Computed values

| Formula | Symmetry | System | Functional | Remark | Result |
|---|---|---|---|---|---|
| BN | F-43m | Ag on B's site | r2SCAN with HSE06 band edges + a polaron self-interaction correction | such peaks were too low in GaN | peak photon energy emitted if electron capture by the -1 charge state is radiative 1.34 eV |
| cubic ordered Mg₀.₁₂₅Zn₀.₈₇₅Se | F4̄3m, No. 216 | interstitial tungsten (Wᵢ), an ordered alloy | r2SCAN with HSE06 band edges | a lower state may be missing; such peaks were too low in GaN | E_em (radiative h⁺ capture, initial charge +1) 1.25 eV |
| cubic ordered In₀.₂₅Al₀.₇₅P | P4̄3m, No. 215 | sodium at the indium position (NaIn), an ordered alloy | r2SCAN with HSE06 band edges | such peaks were too low in GaN | peak photon energy emitted if electron capture by the -1 charge state is radiative 1.12 eV |
| 3C-SiC | F-43m | interstitial Au | r2SCAN with HSE06 band edges | a lower state may be missing; the guest may have taken a host atom's site; such peaks were too low in GaN | peak photon energy emitted if electron capture by the +2 charge state is radiative 1.16 eV |
| LiNbO3-type TaLiO₃ | - | interstitial silver (Agᵢ) | r2SCAN with HSE06 band edges | a lower state may be missing; a charge may not be stable; the guest may have taken a host atom's site; such peaks were too low in GaN | peak photon energy emitted if electron capture by the +2 charge state is radiative 2.42 eV |
| Zn4SeS3 | P-43m | Bi on S's site, an ordered alloy | r2SCAN with HSE06 band edges | such peaks were too low in GaN; this method missed its lab check on levels | E_em (radiative h⁺ capture, initial charge -1) 1.34 eV |
| zinc-blende AlP | F-43m | I on P's site | r2SCAN with HSE06 band edges | a charge may not be stable; such peaks were too low in GaN | E_em (radiative h⁺ capture, initial charge +1) 1.58 eV |
| rutile GeO2 | P42/mnm | Ca on Ge's site | r2SCAN with HSE06 band edges + a polaron self-interaction correction | such peaks were too low in GaN | peak photon energy emitted if electron capture by the -1 charge state is radiative 1.26 eV |
| zinc-blende ZnS | F-43m | C on S's site | r2SCAN with HSE06 band edges | such peaks were too low in GaN | E_em (radiative h⁺ capture, initial charge -2) 1.60 eV |
| ordered inverse spinel SnZn₂O₄ | P4₁22, No. 91 | arsenic at the oxygen position (AsO), on the 8d site with 3 Zn + 1 Sn neighbours at a mean 2.04 Å | r2SCAN with HSE06 band edges | a lower state may be missing; such peaks were too low in GaN; this method missed its lab check on levels | E_em (radiative h⁺ capture, initial charge -1) 2.33 eV |